We ran LAK on Al$_3$BaPd$_2$ (Cmcm) and found that its electronic DOS in a window of about ±0.4 eV centered on the Fermi energy is 0.417 states/eV per atom.
We ran r²SCAN+rVV10 on MgRhZr (Pnma) and found that its electronic DOS in a window of about ±0.4 eV centered on the Fermi energy is 0.574 states/eV per atom.
We ran hybrid DFT (HSE06) on Cl$_6$GeRbSc (P312) and found that its computed largest E$_g$ near the Fermi energy is 4.402 eV and its computed highest occupied to lowest unoccupied eigenvalue gap is 4.402 eV.
When a Rh$_\text{Co}$ center (16-fold site) in Co$_5$Hf (F-43m) (1 in 20) is calculated with DFT (r2SCAN) (remark: doubtful: it includes the strain energy of another functional's geometry), the energy of substitution is -0.88 eV.
When a Ge$_\text{C}$ center in C$_2$InSiTi$_4$ (P-6m2) (1 in 8) is calculated with DFT (LDA), the electronic DOS in a window of about ±0.4 eV centered on the Fermi energy is 0.436 states/eV per atom.
We ran DFT (PBEsol) on GaNi$_4$Ta (C2/m) and found that its volume is 12.0 Å³/atom.
When Y2NbVSe8 (I-4) is calculated with PET-OMAD-S (machine-learned potential) (remark: doubtful: the cell and its end members may not have kept one structure), the ΔH$_{mix}$ relative to YVSe$_4$ (I41/a) and YNbSe$_4$ (I41/a) is 2.819 meV atom⁻¹.
When a sheet of I$_2$OTh (R3m) (1 layer) is calculated with MACE-MPA-0+D3(BJ) (machine-learned potential), the cleavage energy is 0.34 J m-2.
When IrPd$_2$Zn$_5$ (I4/mmm) is calculated with PET-OMat-S (machine-learned potential) (remark: without LO-TO splitting), the highest-frequency Γ mode without LO–TO splitting is 210 1/cm.
We ran hybrid DFT (HSE06) on a neutral v$_\text{Se}$ center (4-fold site) in a sheet of ScSe$_2$ (36-atom cell) and found that its computed largest E$_g$ near the Fermi energy is 2.475 eV and its computed highest occupied to lowest unoccupied eigenvalue gap is 2.475 eV.
When the (11-20) surface of AuScSi (P-6m2) (6.3 Å film) is calculated with DFT (r2SCAN), the γ$_{surf}$ is 1.56 J m-2.
When an Al$_\text{Sn}$ center in suredaite (PbS$_3$Sn) (1 in 8) is calculated with r²SCAN+rVV10, the computed largest E$_g$ near the Fermi energy is 1.181 eV and the computed highest occupied to lowest unoccupied eigenvalue gap is 0.000 eV. Experiment gives undoped PbS3Sn (orthorhombic, Pnma) a band gap of 1.05 eV.